Calculated properties

Crystal & Functional & Remark & Result \\
\hline
interface of Zn0.25Cd0.75Se with MgSe0.5Te0.5 grown on Zn0.25Cd0.75Se(001) & HSE06 + spin-orbit coupling & - & band offset CBM(MgSe0.5Te0.5) − CBM(Zn0.25Cd0.75Se) 1.33 eV; theoretical energy gap of Zn0.25Cd0.75Se 1.54 eV; theoretical energy gap of MgSe0.5Te0.5 2.73 eV \\
interface of In0.625Ga0.375As0.5625P0.4375 with In0.9375Ga0.0625P grown on InP(001) & HSE06 + spin-orbit coupling & - & band offset CBM(In0.9375Ga0.0625P) − CBM(In0.625Ga0.375As0.5625P0.4375) 0.163 eV; band offset VBM(In0.625Ga0.375As0.5625P0.4375) − VBM(In0.9375Ga0.0625P) 0.287 eV; theoretical energy gap of In0.625Ga0.375As0.5625P0.4375 0.915 eV; theoretical energy gap of In0.9375Ga0.0625P 1.36 eV \\
interface of In0.4375Ga0.5625As with In0.8125Al0.1875P grown on In0.375Ga0.625As(001) & HSE06 + spin-orbit coupling & - & band offset CBM(In0.8125Al0.1875P) − CBM(In0.4375Ga0.5625As) 0.514 eV; band offset VBM(In0.4375Ga0.5625As) − VBM(In0.8125Al0.1875P) 0.574 eV; theoretical energy gap of In0.4375Ga0.5625As 0.723 eV; theoretical energy gap of In0.8125Al0.1875P 1.81 eV \\
interface of silicon with Ge0.90625Sn0.09375 grown on Si0.9375Sn0.0625(001) & HSE06 + spin-orbit coupling & - & band offset CBM(Ge0.90625Sn0.09375) − CBM(Si) 0.515 eV; band offset VBM(Si) − VBM(Ge0.90625Sn0.09375) -1.11 eV; theoretical energy gap of Si 0.918 eV; theoretical energy gap of Ge0.90625Sn0.09375 0.328 eV \\
interface of In0.25Ga0.75As with In0.4375Al0.5625P grown on GaAs(001) & HSE06 + spin-orbit coupling & - & band offset CBM(In0.4375Al0.5625P) − CBM(In0.25Ga0.75As) 0.322 eV; band offset VBM(In0.25Ga0.75As) − VBM(In0.4375Al0.5625P) 0.905 eV; theoretical energy gap of In0.25Ga0.75As 0.950 eV; theoretical energy gap of In0.4375Al0.5625P 2.18 eV \\
interface of In0.375Ga0.625As0.0625Sb0.9375 with AlAs0.25Sb0.75 grown on In0.125Al0.875Sb(001) & HSE06 + spin-orbit coupling & - & band offset CBM(AlAs0.25Sb0.75) − CBM(In0.375Ga0.625As0.0625Sb0.9375) 0.521 eV; band offset VBM(In0.375Ga0.625As0.0625Sb0.9375) − VBM(AlAs0.25Sb0.75) 0.452 eV; theoretical energy gap of In0.375Ga0.625As0.0625Sb0.9375 0.246 eV; theoretical energy gap of AlAs0.25Sb0.75 1.22 eV \\
interface of GaAs0.5P0.5 with Zn0.75Mg0.25S0.625Se0.375 grown on GaAs0.5P0.5(110) & HSE06 + spin-orbit coupling & this method failed a lab check: barrier for electrons & band offset CBM(Zn0.75Mg0.25S0.625Se0.375) − CBM(GaAs0.5P0.5) -0.254 eV \\
interface of Zn0.5625Cd0.4375Se with Cd0.5625Mg0.4375S grown on Zn0.75Cd0.25Se(001) & HSE06 + spin-orbit coupling & - & band offset CBM(Cd0.5625Mg0.4375S) − CBM(Zn0.5625Cd0.4375Se) 0.196 eV; band offset VBM(Zn0.5625Cd0.4375Se) − VBM(Cd0.5625Mg0.4375S) 1.01 eV; theoretical energy gap of Zn0.5625Cd0.4375Se 1.79 eV; theoretical energy gap of Cd0.5625Mg0.4375S 2.99 eV \\
In0.8125Al0.125Ga0.0625As/AlAs0.25Sb0.75 on In0.875Al0.125As(001) & HSE06 + spin-orbit coupling & - & band offset CBM(AlAs0.25Sb0.75) − CBM(In0.8125Al0.125Ga0.0625As) 1.08 eV; band offset VBM(In0.8125Al0.125Ga0.0625As) − VBM(AlAs0.25Sb0.75) -0.160 eV; theoretical energy gap of In0.8125Al0.125Ga0.0625As 0.559 eV; theoretical energy gap of AlAs0.25Sb0.75 1.47 eV \\
interface of Si0.0625Ge0.9375 with Si0.9375Sn0.0625 grown on Si(001) & HSE06 + spin-orbit coupling & - & band offset CBM(Si0.9375Sn0.0625) − CBM(Si0.0625Ge0.9375) -0.384 eV; band offset VBM(Si0.0625Ge0.9375) − VBM(Si0.9375Sn0.0625) 0.732 eV; theoretical energy gap of Si0.0625Ge0.9375 0.498 eV; theoretical energy gap of Si0.9375Sn0.0625 0.846 eV \\
interface of aluminum phosphide with Al0.375Ga0.625As0.6875Sb0.3125 grown on GaAs(001) & HSE06 + spin-orbit coupling & - & band offset CBM(Al0.375Ga0.625As0.6875Sb0.3125) − CBM(AlP) 0.659 eV; band offset VBM(AlP) − VBM(Al0.375Ga0.625As0.6875Sb0.3125) -1.22 eV; theoretical energy gap of AlP 1.89 eV; theoretical energy gap of Al0.375Ga0.625As0.6875Sb0.3125 1.32 eV \\
interface of germanium with Si0.75Ge0.25 grown on Si0.75Ge0.25(001) & HSE06 + spin-orbit coupling & - & band offset CBM(Si0.75Ge0.25) − CBM(Ge) -0.347 eV; band offset VBM(Ge) − VBM(Si0.75Ge0.25) 0.784 eV; theoretical energy gap of Ge 0.583 eV; theoretical energy gap of Si0.75Ge0.25 1.02 eV \\